DFT results

| compound | space group | method | result |
|---|---|---|---|
| Cs2VAs2 (cesium vanadium arsenide) | Ibam | r2SCAN+rVV10 | nearest neighbours (V–As) 2.42 Å; nearest neighbours (Cs–As) 3.59 Å |
| C10H4AgN2S8 | Pnnm | r2SCAN+rVV10 | nearest neighbours (C–H) 1.09 Å; nearest neighbours (C–N) 1.17 Å; nearest neighbours (C–C) 1.36 Å; nearest neighbours (C–S) 1.72 Å; nearest neighbours (Ag–C) 2.05 Å |
| ScOsB2 (scandium osmium boride) | Pnma | DFT (r2SCAN) | nearest neighbours (B–B) 1.75 Å; nearest neighbours (Os–B) 2.17 Å; nearest neighbours (Sc–B) 2.48 Å |
| Fe2Mg5Ca8Si16O48 | C2 | r2SCAN+U | nearest neighbours (Si–O) 1.56 Å; nearest neighbours (Fe–O) 1.95 Å; nearest neighbours (Mg–O) 2.00 Å; nearest neighbours (Ca–O) 2.26 Å |